Calculated properties

Task: estimate the DFT (PBE) result for Ni2PdPt3CoFe in Pmm2 (1 + 1 superlattice).
Answer: average distance between Co and its 12 nearest neighbours 2.711 Å

Task: estimate the DFT (PBE) result for Cu2NiCo in P2/c (2 + 2 superlattice).
Answer: average distance between Co and its 12 nearest neighbours 2.509 Å and average distance between Ni and its 12 nearest neighbours 2.512 Å

Task: estimate the DFT (PBEsol) result for NiCoRhRu in Pm (1 + 1 superlattice).
Answer: average distance between Co and its 12 nearest neighbours 2.553 Å and average distance between Ni and its 12 nearest neighbours 2.555 Å